Simulation summary

When ZrNbGe2S8 [No. 71] is calculated with PBE, the formation enthalpy is -0.58 eV atom⁻¹. When ordered In0.5Al0.5N [No. 156] is calculated with optB88-vdW, the formation enthalpy is -0.77 eV atom⁻¹.